Stillinger-Weber (force field) gives Hg3ZnTe4 [P-43m] a bulk modulus K of 45 GPa. PET-MAD-S 1.6 (machine-learned potential) gives Sr4AlIn3Sn4 [P3m1] a bulk modulus K of 37 GPa.